## HgPdSe$_2$ (C2/m, No. 12)
r2SCAN+rVV10 shifted to the HSE06 gap results
calculated absorption edge offset above E$_g$: 0.79 eV
photon energy at which the direct absorption coefficient reaches 10 μm⁻¹: 2.16 eV
absorption coefficient at 589 nm from direct transitions: 6.5 per μm
ideal PCE at 0.5 μm absorber thickness (direct transitions only): 12.1 %

## C$_6$H$_8$N$_{10}$ (P2$_1$/c, No. 14)
r2SCAN+rVV10 results
m$_e$* along b: 3.0 m_0
m$_e$* (10° from a*): 3.0 m_0
m$_e$* at 10° from c: 8.8 m_0